When RhSn2 [I4/mcm, no. 140] is calculated with DFT (PBEsol), the E_f is -0.46 eV atom⁻¹.

When CaBiPO6 [P312, no. 149] is calculated with MACE-MPA-0 (machine-learned potential), the E_f is -1.95 eV atom⁻¹.

When Co7Au [Fm-3m, no. 225] is calculated with DFT (PBEsol), the E_f is 0.14 eV atom⁻¹.

We ran SevenNet-0+D3(BJ) (machine-learned potential) on K3Cl2Br [P-3m1] and found that its E_f is -2.11 eV atom⁻¹.

When Na2TlTaSe4 [I-42m, no. 121] is calculated with TM, the E_f is -0.83 eV atom⁻¹.

When AuSbAs [P3m1, no. 156] is calculated with HSE06 hybrid DFT, the E_f is 0.06 eV atom⁻¹.

When RbIBr [C2/m, no. 12] is calculated with DFT (PBEsol), the E_f is -1.35 eV atom⁻¹.

When InAlS2 [I4/mcm] is calculated with DFT (PBEsol), the E_f is -0.85 eV atom⁻¹.